With HSE, we obtain for Bi substituting for Pd in B2 PdCu (Pm-3m) (1 in 16) a substitution energy of -0.17 eV. With LDA, we obtain for Pb substituting for Al in Fe2AlB2 (P4/mbm) (1 in 6) (remark: doubtful: it includes the strain energy of another functional's geometry) a substitution energy of 5.62 eV. Calculations on a N substitutional on O in sodium peroxide (P63/mmc) (1 in 16) with r2SCAN+D3(BJ) yield a substitution energy of 3.48 eV. Calculations on a S substitutional on Se in yttrium selenide Y3Se2 (P-3m1) (1 in 14) with r²SCAN yield a substitution energy of -0.50 eV. Calculations on a P substitutional on S (site 5 of 7) in ordered TaWS3.5Te0.5 (P3m1) (1 in 21) with LDA (remark: doubtful: it includes the strain energy of another functional's geometry) yield a substitution energy of 2.42 eV. Calculations on Cd substituting for Cu (site 1 of 3) in Ag5Cu3 (P4mm) (1 in 12) with r²SCAN yield a substitution energy of -0.13 eV. With PBEsol+D3(BJ), we obtain for a Hg substitutional on Ag in AgIBr2 (C2/m) (1 in 8) (remark: doubtful: it relaxed to a cell whose proportions differ from the given one's by over 8%) a substitution energy of -0.42 eV. Calculations on a Pb substitutional on In (site 2 of 3) in intermetallic LaCu6In6 (C2/m) (1 in 12) with PET-OMAD-S (machine-learned potential) yield a substitution energy of 0.52 eV. Calculations on a Ga substitutional on Ti in A15 Ti3Ir (1 in 24) with LDA (remark: doubtful: it includes the strain energy of another functional's geometry) yield a substitution energy of -0.42 eV. With r2SCAN+SOC, we obtain for an As substitutional on Ge in strontium magnesium germanide SrMg6Ge2 (P4/mmm) (1 in 8) (remark: doubtful: it includes the strain energy of another functional's geometry) a substitution energy of -0.77 eV. Calculations on a Nb substitutional on Zr (8-fold site) in zirconium manganese antimonide Zr5MnSb3 (P63/mcm) (1 in 20) with r²SCAN yield a substitution energy of 0.85 eV. With r²SCAN, we obtain for a B substitutional on Ge in stannite copper zinc germanium sulfide (I-42m) (1 in 4) a substitution energy of 0.39 eV. With GGA-PBEsol, we obtain for a P substitutional on O (site 2 of 2) in palladium sulfate (C2/c) (1 in 32) a substitution energy of 2.87 eV. With PET-OMat-S (machine-learned potential), we obtain for Re substituting for Mn in TiNbMnRu (P4mm) (1 in 8) a substitution energy of -0.10 eV. With GGA-PBEsol, we obtain for an As substitutional on Se in magnesium selenide (P42/mnm) (1 in 16) a substitution energy of 2.88 eV. With r²SCAN, we obtain for a W substitutional on vanadium (site 1 of 2) in ordered Ta0.5Nb0.5VO3 (R3) (1 in 8) a substitution energy of 3.19 eV. Calculations on Cd substituting for Sb in Ni2SnSb (Pmmn) (1 in 8) with r2SCAN+SOC (remark: doubtful: it includes the strain energy of another functional's geometry) yield a substitution energy of 0.73 eV. Calculations on Cl substituting for Te (next to 3 Na, 1 Sr and 2 Th) in Na2SrThTe4 (P2/m) (1 in 16) with r²SCAN yield a substitution energy of -0.39 eV. With MACE-MPA-0 (machine-learned potential), we obtain for a B substitutional on Si (site 1 of 2) in ordered Mg0.5Cd0.5SiP2 (I-4) (1 in 8) a substitution energy of 1.23 eV. With HSE, we obtain for Na substituting for Ta in B-Ta2O5 (C2/c) (1 in 8) a substitution energy of 13.63 eV. Calculations on Li substituting for Zn in Zn3N2 (Ia-3) (1 in 24) with GGA-PBEsol yield a substitution energy of -0.52 eV. Calculations on an As substitutional on Sn in ζ-Cu10Sn3 (P63/m) (1 in 6) with HSE (remark: doubtful: it includes the strain energy of another functional's geometry) yield a substitution energy of 0.42 eV. Calculations on Si substituting for As (site 2 of 3) in Ga6As5Sb (Pmm2) (1 in 20) with HSE (remark: doubtful: it includes the strain energy of another functional's geometry) yield a substitution energy of 1.72 eV. With r²SCAN, we obtain for a Ge substitutional on Ga (8-fold site) in intermetallic Au8Ga3Sn2 (C2/m) (1 in 6) a substitution energy of 0.68 eV.